{"formula": "Zr2Pd9Zn", "sg": "P4/mmm", "case": "Sc_Zr, substituted fraction x = 1/4", "xc": "HSE06", "density of states within about 0.4 eV of the Fermi energy [states/eV per atom]": 0.333}